Simulation summary

HSE06 predicts that Pd on Ge's site in alpha-quartz GeO2 in P3121 has a zero-phonon energy for hole capture at a centre of charge -1 of 2.93 eV, an E<sub>rel</sub> (h⁺ capture at q = -1) of 1.02 eV, an avg. phonon energy (h⁺ capture at q = -1) of 64 meV, a classical activation barrier to radiationless hole capture at a centre of charge -1 of 0.89 eV, an emission maximum assuming radiative hole capture by a center of charge -1 of 1.91 eV and a photoluminescence linewidth at 300 K for recombination of a valence-band hole with the defect in charge state -1 of 0.65 eV. HSE06 predicts that zinc-site tin (SnZn) in cubic Zn<sub>3</sub>MgSe<sub>4</sub> in P-43m, no. 215 (an ordered alloy) has a highest stable defect charge state of 2 e and a lowest stable defect charge state of 0.00 e. HSE06 on r²SCAN geometries gives an O atom (bonded to 2 Ga and 1 Zn; 3.52 Å from the defect) at interstitial H (charge -1; as a hydroxyl; nearest metals Zn at 2.3 Å, Ga at 2.5 Å, Ga at 3.1 Å, Zn at 3.4 Å and Ga at 3.4 Å) in non-crystalline Ga-Zn oxide of metal composition Ga:Zn = 2:1 (remark: such values missed their lab check; a learned potential made the glass; metals trap two of the electrons) a ¹⁷O C_Q of 5.62 MHz. r²SCAN+rVV10 predicts that the band of the antisymmetric deformation of CH3 bonded to N (2 modes per cell) at the reacting site after the step (O)2Hf(NEtMe)2* + H2O → (O)2Hf(NEtMe)(OH)* + HNEtMe (earlier: Hf(NEtMe)4 binds at O-H and loses NEtMe as HNEtMe, then the grafted group loses NEtMe as HNEtMe to another O-H) on amorphous SiO<sub>2</sub> surface model (OH coverage = 4.1 nm⁻²) (1.5 nm² cell) (remark: not checked against measurements; one small patch, and a learned potential made the glass; the product may have lower forms) has an infrared band strength per cell for out-of-plane polarisation of 3.1 km/mol. r²SCAN+rVV10 predicts that a surface Ta atom (bonded to 5 N and H, and to C of the adsorbate; 0.6 Å below the adsorbate-free surface's top heavy atom) beside intact adsorbed AlMe2(OiPr) on bare cubic TaN(100), distorted (coverage 0.65 per nm²) (remark: the thin slab distorts; the surface is metastable, as it has a lower form) has a shortest Ta–N bond length of 2.23 Å, a largest bonded Ta–N distance of 2.34 Å, a Ta-H bond distance of 2.31 Å and a tantalum–carbon bond distance to the adsorbate of 2.59 Å. PBEsol with a finer k-mesh on r²SCAN+rVV10 geometries gives a ferroelectric o-phase (Pca21) Hf<sub>0.5</sub>Zr<sub>0.5</sub>O<sub>2</sub> (001) layer between two grounded Ti-terminated TiN (111) contacts (8 cation planes thick, ordered alloy, rock-salt TiN strained to fit the film, abrupt single-domain model, polarization counted from cubic fluorite, with Pt in place of the metal of the electrode's first plane at its top interface, at the bottom electrode) (remark: the same calculation in r2SCAN+rVV10 missed its lab check; an electrode reconstructed; includes any change in the interface's bonding) a change in electron Schottky barrier height on polarization reversal (P away from minus toward the electrode) of 0.49 eV. HSE06 on r²SCAN geometries predicts that 3C-SiC (F-43m) with S on 3.12% of the C sites (1.5×10²¹ cm⁻³) (periodic array of neutral dopants, at the undoped r2SCAN lattice, no spin-orbit coupling) (remark: not checked against measurements) has an unfolded spectral weight at the Fermi level of 66 %, a proportion of the band's wavefunction weight on S sites at E = E<sub>F</sub> of 4.4 % and a site-projected band weight at the Fermi surface (replaced atom, before doping) of 0.9 %. r²SCAN+rVV10 predicts that a single Ag adatom at a close-packed step of fcc Co(100) (remark: this method missed its lab check on barriers) has an E<sub>a</sub> for hopping on the upper terrace of 0.301 eV, a migration barrier along the step bottom, by hopping of 0.171 eV, a hopping barrier for interlayer transport down the step, measured from the upper-edge site of 0.530 eV, an additional step-edge barrier for hopping down, taken as descent saddle energy minus terrace saddle energy of 0.235 eV, an exchange barrier for interlayer transport down the step, measured from the upper-edge site of 0.892 eV and a step-edge (Ehrlich–Schwoebel) barrier for interlayer exchange, descent saddle minus terrace saddle of 0.596 eV. ωB97M-V/SMD//B3LYP-D4 predicts that the third intermediate in the aqueous oxidation of the Ge-Si bond of Ge(SiH3)(OH)2-SiH3 (a cluster model of SiGe) by H2O2 (no further explicit waters, etchant at 1 mol/L, multistep oxidation; at this point: with the bond broken and nothing in its place) has a net atomic charge of the germanium centre from intrinsic atomic orbitals of 0.43 e and an IAO charge q(Si) of the leaving atom of 1.02 e. HSE06 on r²SCAN geometries gives an H atom (neighbours In at 1.79 Å (which has 5 O), In at 1.84 Å (5 O); nearest O at 2.24 and 2.60 Å) at an O vacancy holding one H (charge -1; as H on metal; the missing O was bonded to 2 In and 1 Ga; nearest metals Ga at 1.6 Å, In at 1.9 Å, In at 2.4 Å, In at 3.1 Å and Ga at 3.1 Å) in amorphous In-Ga oxide (In:Ga = 2:1) (remark: such values missed their lab check, which had only other elements; a learned potential made the glass; metals trap two of the electrons, and in HSE06 such forms are almost never as stable as charge +1) a C_Q (e²qQ/h) of ²H of 0.068 MHz and a quadrupolar asymmetry parameter η<sub>Q</sub> of 0.33. DD-PBE0 on HSE06 geometries gives Be on B's site next to C on N's site in h-BN in P63/mmc (at the measured lattice, charge +1, spin 1/2, about Cs symmetry) an integrated spin density summed over all B sites of 0.01 electrons, an integrated spin density summed over all Be sites of 0.02 electrons, an integrated spin density summed over all C sites of -0.12 electrons and an integrated spin density summed over all N sites of 1.10 electrons. r²SCAN+rVV10//rev-vdW-DF2 gives the reaction cyclo[C(CH3)(SiCl2)CHCHCHCH]* → cyclo[C(CH3)(SiCl)CHCHCHCH]* + Cl* on Si-terminated HfSi(210) (axes b < c < a) (remark: the same calculation in rev-vdW-DF2 missed its lab check) an activation barrier relative to the adsorbed reactant of 0.10 eV. r2SCAN predicts that a Ga atom (bonded to 4 O; 2.52 Å from the defect) at interstitial H (charge -1; as a hydroxyl; nearest metals Ga at 2.4 Å, Ga at 2.5 Å, Ga at 2.5 Å, Ga at 2.6 Å and Zn at 2.6 Å) in non-crystalline Ga-Zn oxide of metal composition Ga:Zn = 5:1 (remark: such values missed their lab check; a learned potential made the glass; metals trap two of the electrons; includes a lasting rearrangement of the glass) has a ⁷¹Ga C_Q of 17.0 MHz and a quadrupolar asymmetry parameter η<sub>Q</sub> of 0.16. HSE06 on r²SCAN geometries predicts that an O atom (bonded to 2 In and 2 Zn; 3.98 Å from the defect) at two interstitial H from a split H2 (charge 0; as one H on metal and a hydroxyl; the metals nearest to either H are In at 1.7 Å, Zn at 2.4 Å, Zn at 2.4 Å, In at 2.8 Å and Zn at 3.4 Å) in low-density a-InGaZnO<sub>4</sub> model with ρ = 4.75 g·cm⁻³ (remark: such values missed their lab check; a learned potential made the glass; the structure isn't a minimum in HSE06) has a ¹⁷O C_Q of -1.64 MHz. HISS gives oxygen vacancy near the interface of (0001)-oriented GaN with HfO<sub>2</sub> (3.5 Å into the amorphous HfO2 from interface 2, the N face, (000-1), of GaN against HfO2, at a site bonded to 4 Hf, Fermi level at the VBM of GaN, against O2 molecules) (remark: one site in one model; includes a wider rearrangement of the stack; a nearby site is lower; a lower state of another sort isn't counted; not converged with the cell's size; a lower structure may be missing; not checked against measurements) a formation energy, charge state +2 of -2.44 eV. r²SCAN + Landauer transport predicts that Zn at the Σ5 (310)[001] symmetric tilt grain boundary in bcc W (substituting for W, 3.15 solute atoms per nm²) (remark: this method missed its lab check on pure metals' clean boundaries; may not be converged) has a segregation-induced change in GB specific resistance of 0.48 fΩ m², a specific resistance of 1.61 fΩ m², a mean electron reflection probability of 58.4 % and a ballistic Landauer conductance per unit area of 0.3625 ×10¹⁵ S/m².